Formula & Symmetry & System & Method & Result \\
\hline
Ba₂InP₂ & Cmc2₁ & +0.5% isotropic strain within the (001) plane & DFT-r2SCAN & volume 32.6 Å³ per atom \\
AgAuGa₂O₄ & C2 & - & r²SCAN+D3(BJ) & electron effective mass 0.48 electron masses \\